First-principles data

Calculations on VNb5Ta2 [I4/mmm, #139] with DFT-r2SCAN yield a single-crystal elastic constant C11 of 232 GPa, a single-crystal elastic constant C12 of 152 GPa, a single-crystal elastic constant C13 of 125 GPa, a single-crystal elastic constant C33 of 241 GPa, a single-crystal elastic constant C44 of 34.2 GPa and a single-crystal elastic constant C66 of 56.9 GPa.
Calculations on GaRh6Mg5 [Immm, #71] with DFT-r2SCAN yield a single-crystal elastic constant C11 of 242 GPa, a single-crystal elastic constant C12 of 97.9 GPa, a single-crystal elastic constant C13 of 77.1 GPa, a single-crystal elastic constant C22 of 215 GPa, a single-crystal elastic constant C23 of 100 GPa and a single-crystal elastic constant C33 of 241 GPa.
Calculations on In4Rh3 [R-3m, #166] with DFT-r2SCAN yield a single-crystal elastic constant C11 of 221 GPa, a single-crystal elastic constant C12 of 107 GPa, a single-crystal elastic constant C13 of 92.4 GPa, a single-crystal elastic constant C33 of 218 GPa, a single-crystal elastic constant C44 of 48.4 GPa and a single-crystal elastic constant C14 of -4.5 GPa.
Calculations on Zn2AuHf [Cmcm, #63] with DFT-r2SCAN yield a single-crystal elastic constant C44 of 54.9 GPa, a single-crystal elastic constant C55 of 95.6 GPa and a single-crystal elastic constant C66 of 48.6 GPa.